Calculated properties

clean Pd(100) surface, recoil ejection of Pd from the surface, 5.426 eV of kinetic energy imparted along the outward normal to the outermost Pd, bound to the surface by 8 Pd–Pd bonds, 1.21 nm² supercell at 0 K, one MD run by r2SCAN molecular dynamics -> force pulling the Pd atom back toward the surface at 172.54 fs 0.62 eV/Å, force pulling the Pd atom back toward the surface at 220.54 fs 0.33 eV/Å